Calculated properties

When one Xe atom in Si28B24N54C8H10 model of amorphous SiBCN with 8 at.% hydrogen (at one cell's bottleneck, in a ring of 5 Si, 2 B, 2 C and 5 N atoms, centred 1.78 Å from the nearest atom of the undisturbed glass, closest contact Xe to B 2.46 Å, at the transition state) is calculated with r2SCAN+rVV10 (remark: the glass is a bond-switching model), the highest harmonic vibrational wavenumber of the guest in the rigid glass is 190 cm^-1 and the 2nd highest harmonic vibrational wavenumber of the guest in the rigid glass is 90 cm^-1.
When one N2 molecule in GeSe2 (amorphous) (lowest-energy interstitial site of one cell, centre 3.5 Å from the nearest pristine host atom, shortest contact with the host N···Se 3.53 Å, static configuration) is calculated with r2SCAN+rVV10 (remark: a learned potential made the glass), the highest harmonic vibrational wavenumber of the guest in the rigid glass is 2490 cm^-1, the 2nd highest harmonic vibrational wavenumber of the guest in the rigid glass is 90 cm^-1, the 3rd highest harmonic frequency from the guest-only partial Hessian is 80 cm^-1, the 4th highest harmonic eigenfrequency of the guest with the glass immobilised is 60 cm^-1 and the 5th highest harmonic eigenfrequency of the guest with the glass immobilised is 60 cm^-1.
We ran r2SCAN+rVV10 on one H2O molecule in borosilicate glass with four B to 15 Si (modelled as Si30B8O72) (at one cell's bottleneck, in a ring of 8 Si, 2 B and 10 O atoms, centred 2.24 Å from the nearest atom of the undisturbed glass, closest contact H to O 2.07 Å, at the transition state) (remark: the glass is a bond-switching model) and found that its highest harmonic vibrational wavenumber of the guest in the rigid glass is 3840 cm^-1, its 2nd highest harmonic vibrational wavenumber of the guest in the rigid glass is 3730 cm^-1, its 3rd highest harmonic frequency from the guest-only partial Hessian is 1610 cm^-1, its 4th highest harmonic eigenfrequency of the guest with the glass immobilised is 470 cm^-1, its 5th highest harmonic eigenfrequency of the guest with the glass immobilised is 360 cm^-1 and its 6th highest harmonic eigenfrequency of the guest with the glass immobilised is 280 cm^-1.
When one NH3 molecule in SiOₓ (amorphous, x = 1.75, cell formula Si40O70) (at one cell's bottleneck, in a ring of 8 Si and 7 O atoms, centred 2.39 Å from the nearest atom of the undisturbed glass, closest contact H to O 1.98 Å, at the transition state) is calculated with r2SCAN+rVV10 (remark: the glass is a bond-switching model), the 7th highest harmonic eigenfrequency of the guest with the glass immobilised is 370 cm^-1, the 8th highest harmonic eigenfrequency of the guest with the glass immobilised is 320 cm^-1, the 9th highest harmonic eigenfrequency of the guest with the glass immobilised is 300 cm^-1, the 10th highest harmonic eigenfrequency of the guest with the glass immobilised is 200 cm^-1 and the 11th highest harmonic eigenfrequency of the guest with the glass immobilised is 170 cm^-1.
When one H2O molecule in GeS2 (amorphous) (lowest-energy interstitial site of one cell, centre 2.41 Å from the nearest pristine host atom, shortest contact with the host H···S 2.14 Å, static configuration) is calculated with r2SCAN+rVV10 (remark: a learned potential made the glass; bonds of the glass change), the highest harmonic vibrational wavenumber of the guest in the rigid glass is 3320 cm^-1, the 2nd highest harmonic vibrational wavenumber of the guest in the rigid glass is 3210 cm^-1, the 3rd highest harmonic frequency from the guest-only partial Hessian is 1580 cm^-1, the 4th highest harmonic eigenfrequency of the guest with the glass immobilised is 790 cm^-1, the 5th highest harmonic eigenfrequency of the guest with the glass immobilised is 770 cm^-1 and the 6th highest harmonic eigenfrequency of the guest with the glass immobilised is 490 cm^-1.
When one H2O molecule in CaMgSi2O6 (amorphous) (lowest-energy interstitial site of one cell, centre 1.84 Å from the nearest pristine host atom, shortest contact with the host H···O 1.55 Å, static configuration) is calculated with r2SCAN+rVV10 (remark: a learned potential made the glass; bonds of the glass change; for the intact gas, which may also react with the glass), the highest harmonic vibrational wavenumber of the guest in the rigid glass is 2840 cm^-1, the 2nd highest harmonic vibrational wavenumber of the guest in the rigid glass is 2610 cm^-1, the 3rd highest harmonic frequency from the guest-only partial Hessian is 1660 cm^-1, the 4th highest harmonic eigenfrequency of the guest with the glass immobilised is 1130 cm^-1, the 5th highest harmonic eigenfrequency of the guest with the glass immobilised is 1020 cm^-1 and the 6th highest harmonic eigenfrequency of the guest with the glass immobilised is 850 cm^-1.
We ran r2SCAN+rVV10 on one triplet O2 molecule in GeO2 (amorphous) (static, min.-energy site, 1 cell, d(center–nearest atom) = 2.76 Å in pristine glass, min. contact d(O···O) = 2.87 Å) (remark: a learned potential made the glass; the search can miss sites where the gas takes an electron or reacts) and found that its highest harmonic vibrational wavenumber of the guest in the rigid glass is 1640 cm^-1, its 2nd highest harmonic vibrational wavenumber of the guest in the rigid glass is 130 cm^-1, its 3rd highest harmonic frequency from the guest-only partial Hessian is 100 cm^-1, its 4th highest harmonic eigenfrequency of the guest with the glass immobilised is 90 cm^-1 and its 5th highest harmonic eigenfrequency of the guest with the glass immobilised is 70 cm^-1.
When one N2 molecule in MgAl2O4 (amorphous) (lowest-energy interstitial site of one cell, centre 2.42 Å from the nearest pristine host atom, shortest contact with the host N···Al 1.97 Å, static configuration) is calculated with r2SCAN+rVV10 (remark: a learned potential made the glass; the gas is partly an ion, which semilocal DFT favours), the highest harmonic vibrational wavenumber of the guest in the rigid glass is 2460 cm^-1, the 2nd highest harmonic vibrational wavenumber of the guest in the rigid glass is 400 cm^-1, the 3rd highest harmonic frequency from the guest-only partial Hessian is 380 cm^-1, the 4th highest harmonic eigenfrequency of the guest with the glass immobilised is 340 cm^-1, the 5th highest harmonic eigenfrequency of the guest with the glass immobilised is 290 cm^-1 and the 6th highest harmonic eigenfrequency of the guest with the glass immobilised is 220 cm^-1.
We ran r2SCAN+rVV10 on one He atom in WO3 (amorphous) (lowest-energy interstitial site of one cell, centre 3.01 Å from the nearest pristine host atom, shortest contact with the host He···O 3.02 Å, static configuration) (remark: a learned potential made the glass; its cells are open ones, with large voids) and found that its highest harmonic vibrational wavenumber of the guest in the rigid glass is 80 cm^-1.
When one H2 molecule in amorphous Ta3N5 (at one cell's bottleneck, in a ring of 4 Ta and 4 N atoms, centred 1.9 Å from the nearest atom of the undisturbed glass, closest contact H to N 1.90 Å, at the transition state) is calculated with r2SCAN+rVV10 (remark: a learned potential made the glass; bonds of the glass change; for the intact gas, which may also react with the glass), the highest harmonic vibrational wavenumber of the guest in the rigid glass is 3810 cm^-1, the 2nd highest harmonic vibrational wavenumber of the guest in the rigid glass is 1310 cm^-1, the 3rd highest harmonic frequency from the guest-only partial Hessian is 1090 cm^-1, the 4th highest harmonic eigenfrequency of the guest with the glass immobilised is 690 cm^-1 and the 5th highest harmonic eigenfrequency of the guest with the glass immobilised is 490 cm^-1.
When one Kr atom in MgSiO3 (amorphous) (at one cell's bottleneck, in a ring of 3 Mg, 6 Si and 9 O atoms, centred 1.11 Å from the nearest atom of the undisturbed glass, closest contact Kr to O 2.61 Å, at the transition state) is calculated with r2SCAN+rVV10 (remark: a learned potential made the glass; bonds of the glass change; a lower path may be missing), the highest harmonic vibrational wavenumber of the guest in the rigid glass is 180 cm^-1 and the 2nd highest harmonic vibrational wavenumber of the guest in the rigid glass is 140 cm^-1.
We ran r2SCAN+rVV10 on one CO2 molecule in amorphous As2Se3 (at one cell's bottleneck, centred 1.46 Å from the nearest atom of the undisturbed glass, closest contact C to Se 2.87 Å, at the transition state) (remark: a learned potential made the glass; a lower path may be missing; the top is approximate, as no saddle converged) and found that its 7th highest harmonic eigenfrequency of the guest with the glass immobilised is 120 cm^-1 and its 8th highest harmonic eigenfrequency of the guest with the glass immobilised is 70 cm^-1.
We ran r2SCAN+rVV10 on one CO molecule in TiSi2O6 (amorphous) (at one cell's bottleneck, in a ring of 2 Ti, 4 Si and 6 O atoms, centred 1.91 Å from the nearest atom of the undisturbed glass, closest contact O to O 2.55 Å, at the transition state) (remark: a learned potential made the glass) and found that its highest harmonic vibrational wavenumber of the guest in the rigid glass is 2150 cm^-1, its 2nd highest harmonic vibrational wavenumber of the guest in the rigid glass is 310 cm^-1, its 3rd highest harmonic frequency from the guest-only partial Hessian is 280 cm^-1, its 4th highest harmonic eigenfrequency of the guest with the glass immobilised is 220 cm^-1 and its 5th highest harmonic eigenfrequency of the guest with the glass immobilised is 200 cm^-1.
When one N2 molecule in SnO2 (amorphous) (transition state with closest guest–host pair N···O at 2.26 Å, in one cell's bottleneck centred 1.64 Å from the nearest atom of the glass without the guest) is calculated with r2SCAN+rVV10 (remark: a learned potential made the glass; for the intact gas, which may also react with the glass; what the saddle joins is unconfirmed; the top is approximate, as no saddle converged), the highest harmonic vibrational wavenumber of the guest in the rigid glass is 2360 cm^-1, the 2nd highest harmonic vibrational wavenumber of the guest in the rigid glass is 390 cm^-1, the 3rd highest harmonic frequency from the guest-only partial Hessian is 380 cm^-1, the 4th highest harmonic eigenfrequency of the guest with the glass immobilised is 300 cm^-1 and the 5th highest harmonic eigenfrequency of the guest with the glass immobilised is 240 cm^-1.
When one N2 molecule in amorphous Zr2Al2O7 (at one cell's bottleneck, in a ring of 3 Al, 2 Zr and 5 O atoms, centred 1.45 Å from the nearest atom of the undisturbed glass, closest contact N to O 2.20 Å, at the transition state) is calculated with r2SCAN+rVV10 (remark: a learned potential made the glass; bonds of the glass change; for the intact gas, which may also react with the glass; a lower path may be missing), the highest harmonic vibrational wavenumber of the guest in the rigid glass is 2290 cm^-1, the 2nd highest harmonic vibrational wavenumber of the guest in the rigid glass is 500 cm^-1, the 3rd highest harmonic frequency from the guest-only partial Hessian is 390 cm^-1, the 4th highest harmonic eigenfrequency of the guest with the glass immobilised is 280 cm^-1 and the 5th highest harmonic eigenfrequency of the guest with the glass immobilised is 230 cm^-1.
When one H2 molecule in GeSe (amorphous) (at one cell's bottleneck, in a ring of 9 Ge and 4 Se atoms, centred 1.87 Å from the nearest atom of the undisturbed glass, closest contact H to Se 2.27 Å, at the transition state) is calculated with r2SCAN+rVV10 (remark: a learned potential made the glass), the highest harmonic vibrational wavenumber of the guest in the rigid glass is 4030 cm^-1, the 2nd highest harmonic vibrational wavenumber of the guest in the rigid glass is 710 cm^-1, the 3rd highest harmonic frequency from the guest-only partial Hessian is 490 cm^-1, the 4th highest harmonic eigenfrequency of the guest with the glass immobilised is 450 cm^-1 and the 5th highest harmonic eigenfrequency of the guest with the glass immobilised is 330 cm^-1.